Simulation summary

Formula & System & Functional & Remark & E$_{HOMO}$ − E$_{HOMO}$(polar Pca2_1 film), anion-aligned [eV] & Conduction band edge relative to that of the polar Pca21 film, with levels aligned at the anions [eV] \\
\hline
aluminum and tantalum co-doped ZrO$_2$, monoclinic P21/c polymorph, 6.25% and 6.25% of cation sites respectively & Zr$_{28}$Al$_2$Ta$_2$O$_{64}$ SQS supercell, one configuration, matched to the polar phase's (001) plane at 0% biaxial strain, own lowest-energy orientation & HSE06 on r2SCAN+rVV10 geometries & not checked against measurements & -0.05 & -0.23 \\
ZrO$_2$ (polar orthorhombic Pca2₁) doped with Ca on 6.25% of the cation sublattice and charge-balanced by vacancies on 3.12% of O sites & Zr$_{30}$Ca$_2$O$_{62}$ SQS supercell, one configuration, matched to the polar phase's (111) plane at 0% biaxial strain, own lowest-energy orientation & HSE06 on r2SCAN+rVV10 geometries & not checked against measurements; the polar phase is strongly distorted; the best-oriented polar phase is strongly distorted & 0.00 & 0.00 \\
Pca2₁ ZrO$_2$ with 6.25% Ce on the cation sites & Zr$_{30}$Ce$_2$O$_{64}$ SQS supercell, one configuration, matched to the polar phase's (111) plane at +1% biaxial strain, own lowest-energy orientation & HSE06 on r2SCAN+rVV10 geometries & not checked against measurements & 0.00 & 0.00 \\
Pca2₁ HfO$_2$ with 12.5% Ti on the cation sites & Hf$_{28}$Ti$_4$O$_{64}$ SQS supercell, one configuration, matched to the polar phase's (001) plane at -2% biaxial strain, own lowest-energy orientation & HSE06 on r2SCAN+rVV10 geometries & not checked against measurements & -0.08 & -0.09 \\
Hf$_{0.5}$Zr$_{0.5}$O$_2$ (polar orthorhombic Pca2₁) doped with Mg on 6.25% of the cation sublattice and charge-balanced by vacancies on 3.12% of O sites & Hf$_{15}$Zr$_{15}$Mg$_2$O$_{62}$ SQS supercell, one configuration, matched to the polar phase's (001) plane at 0% biaxial strain, own lowest-energy orientation & HSE06 on r2SCAN+rVV10 geometries & not checked against measurements & 0.00 & 0.00 \\
Pca2₁ Hf$_{0.5}$Zr$_{0.5}$O$_2$ with 12.5% Ti on the cation sites & Hf$_{14}$Zr$_{14}$Ti$_4$O$_{64}$ SQS supercell, one configuration, matched to the polar phase's (001) plane at 0% biaxial strain, own lowest-energy orientation & HSE06 on r2SCAN+rVV10 geometries & not checked against measurements & 0.00 & 0.00 \\
O-deficient, In-doped monoclinic ZrO$_2$ (P21/c), 6.25% of cation sites holding In and 1.56% of O sites empty for charge neutrality & Zr$_{30}$In$_2$O$_{63}$ SQS supercell, one configuration, matched to the polar phase's (001) plane at 0% biaxial strain, own lowest-energy orientation & HSE06 on r2SCAN+rVV10 geometries & not checked against measurements & -0.09 & -0.13 \\
Hf$_{0.5}$Zr$_{0.5}$O$_2$ in the tetragonal P42/nmc structure with Ba replacing 6.25% of the cations, charge-balanced by vacancies on 3.12% of the O sites & Hf$_{15}$Zr$_{15}$Ba$_2$O$_{62}$ SQS supercell, one configuration, matched to the polar phase's (001) plane at +2% biaxial strain, own lowest-energy orientation & HSE06 on r2SCAN+rVV10 geometries & not checked against measurements; the tetragonal cell is distorted, and is tetragonal only on average & -0.11 & 0.28 \\
tetragonal HfO$_2$:Y,Nb (P42/nmc, 6.25% Y and 6.25% Nb relative to all cations) & Hf$_{28}$Y$_2$Nb$_2$O$_{64}$ SQS supercell, one configuration, matched to the polar phase's (001) plane at -2% biaxial strain, own lowest-energy orientation & HSE06 on r2SCAN+rVV10 geometries & not checked against measurements; the tetragonal cell is distorted, and is tetragonal only on average & -0.13 & 0.08 \\
Be-substituted Pbca Hf$_{0.5}$Zr$_{0.5}$O$_2$ (antipolar orthorhombic), Be/(all cations) = 3.12%, compensating O vacancy site fraction = 1.56% & Zr$_{16}$Hf$_{15}$BeO$_{63}$ SQS supercell, one configuration, matched to the polar phase's (001) plane at 0% biaxial strain, own lowest-energy orientation & HSE06 on r2SCAN+rVV10 geometries & not checked against measurements & -0.05 & 0.06 \\
Hf$_{0.5}$Zr$_{0.5}$O$_2$ (polar orthorhombic Pca2₁) doped with Ba on 3.12% of the cation sublattice and charge-balanced by vacancies on 1.56% of O sites & Zr$_{16}$Hf$_{15}$BaO$_{63}$ SQS supercell, one configuration, matched to the polar phase's (111) plane at -3% biaxial strain, own lowest-energy orientation & HSE06 on r2SCAN+rVV10 geometries & not checked against measurements & 0.00 & 0.00 \\